First-principles data

Q: What does BLYP give for a neutral Ge interstitial in Mg2TiGeO6 (space group R3) (40-atom cell, from the pure elements) (remark: doubtful: it includes the strain energy of another functional's geometry)?
A: The defect formation energy is 6.82 eV.

Q: What does DFT (r2SCAN) give for a neutral C_{Si} center in wurtzite SiC (36-atom host supercell, C-rich regime)?
A: The defect formation energy is 3.19 eV.

Q: What does r2SCAN+D3(BJ) give for a neutral V_{B} center in BPS4 (space group I222, #23) (in-plane strain: +2.4% biaxial, plane: (001), cell size: 36 atoms, μ_i = μ_i(pure element)) (remark: doubtful: it includes the strain energy of another functional's geometry)?
A: The defect formation energy is 3.97 eV.

Task: estimate the DFT (PBEsol) result for a neutral As vacancy in Tl3AsSe2S (space group Cm) (28-atom cell, from the pure elements) (remark: doubtful: it includes the strain energy of another functional's geometry).
Answer: defect formation energy 1.84 eV

Task: estimate the DFT (LDA) result for a neutral V_{Li} center (site 1 of 5) in Li5PCl2 (space group P2/m, #10) (32-atom supercell, referenced to the pure elements) (remark: doubtful: it includes the strain energy of another functional's geometry).
Answer: defect formation energy 2.17 eV

Q: What does DFT (r2SCAN) give for a neutral P_{Ti} center in a sheet of TiPBr (36-atom supercell, referenced to the pure elements)?
A: The defect formation energy is 2.24 eV.

Q: What does DFT (LDA) give for a neutral Ag vacancy in KMo2AgC2 (space group P-6m2) (24-atom cell, from the pure elements) (remark: doubtful: it includes the strain energy of another functional's geometry)?
A: The defect formation energy is 1.83 eV.

Task: estimate the DFT (PBEsol) result for a neutral V_{Ge} center in Heusler Pd2LiGe (32-atom supercell, referenced to the pure elements).
Answer: defect formation energy 2.35 eV

Task: estimate the PET-OMat-S (machine-learned potential) result for a neutral Ni_{Se} center in Ni3Cs2Se4 (space group Fmmm, #69) (36-atom supercell, referenced to the pure elements).
Answer: defect formation energy 3.55 eV

Task: estimate the PET-OMat-S (machine-learned potential) result for a neutral V_{Cs} center in CsSi (space group Cmcm, #63) (36-atom host supercell, Cs-rich regime).
Answer: defect formation energy 0.63 eV

Task: estimate the rev-vdW-DF2 result for a neutral V_{Te} center in t-Te (in-plane strain: +1.6% biaxial, plane: (0001), cell size: 27 atoms, μ_i = μ_i(pure element)) (remark: doubtful).
Answer: defect formation energy 1.17 eV
In experiments on Te (P3121), the vacancy formation energy is 0.8 eV (single crystal, approximate, from quenched-in acceptor concentration attributed to vacancies, quenching).

Task: estimate the SevenNet-0+D3(BJ) (machine-learned potential) result for a neutral V_{Se} center (site 5 of 5) in Hg3Cd3Se5Te (space group P3m1, #156) (36-atom supercell, referenced to the pure elements).
Answer: defect formation energy 1.41 eV